Relaxed structures from a DFT study of the reaction O-AlMe(OiPr)* + N2O → O-Al(OMe)(OiPr)* + N2 (oxidant's insertion; following O-H* + AlMe2(OiPr) → O-AlMe(OiPr)* + CH4; the grafted Al is bonded to one O and one OH of the surface) on hydroxylated α-Al2O3(0001), with 15.3 bridging OH per nm²

They can include metastable forms, forms that only their symmetry keeps from distorting, and reference structures, such as a clean host or a free molecule. Many lattices were held, and may come from another functional. Learned potentials proposed many of the starting structures, and made any amorphous part.

A slab (50 Al, 4 C, 30 H and 86 O atoms), relaxed in r2SCAN+rVV10 with the first 35 atoms held:
170
Lattice="12.5758 0 0 -6.2879 10.891 0 0 0 25" pbc="T T F"
Al 0.001 0 6
Al 8.085 1.556 6
Al 3.594 3.112 6
Al -0.897 4.668 6
Al 7.187 6.224 6
Al 2.696 7.78 6
Al -1.796 9.335 6
O 11.002 0.59 6.137
O 1.299 1.069 6.137
O 3.871 1.453 6.137
O 6.511 2.146 6.137
O 9.383 2.625 6.137
O -0.621 3.009 6.137
O 2.019 3.702 6.137
O 4.892 4.181 6.137
O 7.464 4.565 6.137
O -2.472 5.258 6.137
O 0.401 5.737 6.137
O 2.972 6.121 6.137
O 5.612 6.814 6.137
O -4.091 7.293 6.137
O -1.519 7.677 6.137
O 1.121 8.369 6.137
O 3.994 8.848 6.137
O 6.565 9.233 6.137
O -3.37 9.925 6.137
O -0.498 10.404 6.137
O 2.074 10.788 6.137
Al 5.39 1.038 7.002
Al 0.899 2.594 7.002
Al 8.984 4.149 7.002
Al 4.492 5.705 7.002
Al 0.001 7.261 7.002
Al -4.49 8.817 7.002
Al 3.594 10.373 7.002
Al 2.696 0.517 7.278
Al 10.78 2.075 7.279
Al 6.291 3.631 7.278
Al 1.796 5.187 7.275
Al -2.694 6.743 7.279
Al 5.392 8.298 7.28
Al 0.899 9.856 7.278
O 4.279 0.069 8.281
O 6.79 0.562 8.279
O 9.601 0.933 8.278
O -0.214 1.616 8.278
O 2.298 2.11 8.27
O 5.11 2.49 8.278
O 7.87 3.179 8.28
O 10.381 3.669 8.273
O 0.614 4.041 8.272
O 3.376 4.735 8.282
O 5.887 5.227 8.279
O 8.7 5.599 8.277
O -1.117 6.295 8.269
O 1.401 6.789 8.272
O 4.206 7.154 8.282
O 6.972 7.844 8.28
O -3.093 8.339 8.276
O -0.282 8.715 8.28
O 2.479 9.405 8.283
O 4.991 9.892 8.279
O -4.772 10.264 8.276
Al 3.598 3.102 9.142
Al -0.905 4.67 9.146
Al 2.692 7.785 9.148
Al 8.09 1.56 9.153
Al 7.192 6.222 9.153
Al -1.799 9.338 9.154
Al -6.282 10.881 9.153
Al 5.394 1.039 9.613
Al 0.887 2.573 9.595
Al 8.985 4.154 9.615
Al 4.493 5.71 9.603
Al -0.015 7.278 9.598
Al -4.485 8.813 9.612
Al 3.597 10.378 9.61
O 2.209 3.569 10.434
O 0.211 5.641 10.41
O 8.366 0.13 10.46
O 11.193 0.478 10.468
O 1.122 0.957 10.46
O 3.875 1.681 10.464
O 6.695 2.04 10.471
O 9.202 2.523 10.468
O -0.613 3.229 10.455
O 4.692 4.086 10.474
O 7.459 4.79 10.461
O -2.277 5.141 10.461
O 2.953 6.346 10.466
O 5.796 6.705 10.463
O 8.303 7.183 10.469
O -1.525 7.906 10.458
O 1.306 8.255 10.479
O 3.812 8.738 10.462
O 6.57 9.456 10.461
O -3.178 9.814 10.465
O -0.675 10.299 10.466
Al 1.757 5.146 11.245
Al 2.709 0.515 11.389
Al 10.791 2.076 11.399
Al 6.287 3.635 11.395
Al -2.684 6.726 11.406
Al 5.404 8.3 11.39
Al 0.913 9.87 11.386
Al -0.01 0.023 11.722
Al 8.071 1.59 11.723
Al 3.563 3.145 11.715
Al -0.875 4.665 11.729
Al 7.163 6.245 11.718
Al 2.701 7.809 11.722
Al -1.801 9.339 11.719
O -1.308 6.208 12.535
O 6.941 0.453 12.604
O 9.608 1.104 12.571
O -0.406 1.542 12.622
O 2.449 2.015 12.602
O 5.091 2.692 12.58
O 7.658 3.106 12.627
O -2.011 3.543 12.616
O 0.674 4.344 12.583
O 3.101 4.726 12.587
O 6.028 5.12 12.6
H 3.856 5.348 12.62
O 8.686 5.762 12.579
O 4.22 7.307 12.56
O 6.766 7.768 12.623
O -2.941 8.224 12.61
H 7.522 8.382 12.647
O -0.243 8.874 12.576
O 2.288 9.333 12.612
O 5.145 9.778 12.598
H 3.038 9.954 12.647
O -4.757 10.441 12.566
O -2.206 10.868 12.623
H 4.836 0.592 12.652
H 0.343 2.165 12.667
H 8.403 3.733 12.659
O 1.552 6.736 12.716
H 0.677 7.193 12.687
H 7.321 0.183 13.444
H 2.822 1.746 13.447
H 6.409 4.845 13.439
H 5.511 9.5 13.443
H 9.773 1.385 13.473
H 5.248 2.945 13.491
H -1.605 3.299 13.454
H 8.827 6.021 13.49
H -1.09 6.21 13.499
H 4.36 7.523 13.483
H -2.583 7.995 13.472
H -0.119 9.176 13.48
H -4.596 10.691 13.476
Al 1.381 5.277 13.902
O -0.078 5.849 14.756
H 4.438 4.95 14.874
H 3.695 3.366 15.172
O 2.394 4.982 15.265
H -0.785 8.383 15.412
C 3.655 4.434 15.454
H 0.982 8.156 15.481
C -0.169 6.411 16.046
H -2.326 6.493 16.023
C 0.036 7.922 15.979
H 3.935 4.494 16.514
C -1.525 6.064 16.64
H -1.662 4.981 16.667
H 0.622 5.982 16.678
H 0.046 8.373 16.976
H -1.634 6.457 17.655

A slab (50 Al, 4 C, 30 H and 86 O atoms), relaxed in r2SCAN+rVV10 with the first 35 atoms held:
170
Lattice="12.5758 0 0 -6.2879 10.891 0 0 0 25" pbc="T T F"
Al 0.001 0 6
Al 8.085 1.556 6
Al 3.594 3.112 6
Al -0.897 4.668 6
Al 7.187 6.224 6
Al 2.696 7.78 6
Al -1.796 9.335 6
O 11.002 0.59 6.137
O 1.299 1.069 6.137
O 3.871 1.453 6.137
O 6.511 2.146 6.137
O 9.383 2.625 6.137
O -0.621 3.009 6.137
O 2.019 3.702 6.137
O 4.892 4.181 6.137
O 7.464 4.565 6.137
O -2.472 5.258 6.137
O 0.401 5.737 6.137
O 2.972 6.121 6.137
O 5.612 6.814 6.137
O -4.091 7.293 6.137
O -1.519 7.677 6.137
O 1.121 8.369 6.137
O 3.994 8.848 6.137
O 6.565 9.233 6.137
O -3.37 9.925 6.137
O -0.498 10.404 6.137
O 2.074 10.788 6.137
Al 5.39 1.038 7.002
Al 0.899 2.594 7.002
Al 8.984 4.149 7.002
Al 4.492 5.705 7.002
Al 0.001 7.261 7.002
Al -4.49 8.817 7.002
Al 3.594 10.373 7.002
Al 2.695 0.517 7.278
Al 10.78 2.075 7.279
Al 6.291 3.631 7.279
Al 1.796 5.187 7.275
Al -2.694 6.743 7.278
Al 5.392 8.298 7.281
Al 0.899 9.856 7.278
O 4.278 0.069 8.28
O 6.79 0.562 8.278
O 9.601 0.932 8.278
O -0.214 1.616 8.278
O 2.298 2.11 8.27
O 5.11 2.49 8.278
O 7.87 3.179 8.28
O 10.381 3.669 8.273
O 0.614 4.041 8.272
O 3.376 4.735 8.283
O 5.887 5.227 8.279
O 8.7 5.599 8.277
O -1.117 6.294 8.269
O 1.4 6.789 8.273
O 4.205 7.154 8.282
O 6.971 7.844 8.28
O -3.093 8.339 8.276
O -0.282 8.715 8.279
O 2.478 9.405 8.282
O 4.991 9.892 8.278
O -4.772 10.264 8.276
Al 3.598 3.102 9.143
Al -0.905 4.669 9.146
Al 2.692 7.785 9.148
Al 8.09 1.559 9.153
Al 7.191 6.222 9.153
Al -1.799 9.338 9.153
Al -6.282 10.881 9.153
Al 5.394 1.038 9.612
Al 0.887 2.574 9.595
Al 8.985 4.154 9.615
Al 4.492 5.709 9.604
Al -0.015 7.278 9.598
Al -4.486 8.813 9.612
Al 3.597 10.378 9.61
O 2.208 3.569 10.434
O 0.211 5.641 10.411
O 8.366 0.129 10.459
O 11.193 0.478 10.467
O 1.121 0.956 10.46
O 3.875 1.681 10.464
O 6.695 2.04 10.471
O 9.202 2.523 10.467
O -0.613 3.229 10.455
O 4.691 4.085 10.475
O 7.458 4.79 10.461
O -2.278 5.141 10.46
O 2.953 6.346 10.467
O 5.795 6.704 10.464
O 8.302 7.183 10.469
O -1.525 7.906 10.457
O 1.305 8.255 10.478
O 3.811 8.738 10.462
O 6.569 9.455 10.46
O -3.179 9.813 10.464
O -0.676 10.298 10.465
Al 1.757 5.146 11.248
Al 2.709 0.514 11.39
Al 10.791 2.076 11.399
Al 6.287 3.634 11.396
Al -2.685 6.725 11.406
Al 5.402 8.3 11.39
Al 0.913 9.87 11.384
Al -0.01 0.022 11.721
Al 8.072 1.589 11.723
Al 3.563 3.145 11.716
Al -0.874 4.665 11.729
Al 7.162 6.245 11.719
Al 2.699 7.809 11.722
Al -1.801 9.337 11.718
O -1.307 6.209 12.533
O 6.941 0.453 12.603
H 4.835 0.592 12.65
O 9.608 1.104 12.571
O -0.406 1.542 12.622
O 2.448 2.014 12.602
O 5.091 2.689 12.58
O 7.658 3.105 12.626
O -2.011 3.544 12.615
O 0.674 4.344 12.585
O 3.101 4.725 12.588
O 6.026 5.119 12.599
H 3.857 5.345 12.623
O 8.686 5.762 12.578
O 4.218 7.308 12.562
O 6.764 7.766 12.624
O -2.94 8.223 12.61
H 7.519 8.38 12.647
O -0.243 8.875 12.575
O 2.287 9.334 12.611
O 5.145 9.778 12.598
H 3.038 9.954 12.645
O -4.757 10.44 12.565
O -2.206 10.866 12.621
H 0.342 2.164 12.667
H 8.402 3.733 12.659
O 1.547 6.737 12.716
H 0.671 7.193 12.68
H 7.324 0.181 13.442
H 2.817 1.748 13.448
H 6.4 4.848 13.442
H 5.511 9.502 13.443
H 9.774 1.383 13.473
H 5.253 2.94 13.49
H -1.606 3.301 13.455
H 8.827 6.018 13.491
H -1.1 6.201 13.5
H 4.354 7.53 13.484
H -2.581 7.994 13.471
H -0.118 9.176 13.478
H -4.594 10.685 13.477
Al 1.375 5.283 13.905
O -0.094 5.827 14.76
H 4.441 5.154 14.884
H 3.819 3.513 15.158
O 2.399 5.023 15.266
H -0.769 8.375 15.394
C 3.698 4.571 15.453
H 0.993 8.123 15.484
C -0.19 6.397 16.045
H -2.344 6.509 15.992
C 0.038 7.904 15.972
H 3.967 4.639 16.515
C -1.558 6.076 16.625
H -1.711 4.995 16.665
H 0.587 5.959 16.689
H 0.044 8.36 16.967
H -1.675 6.484 17.634
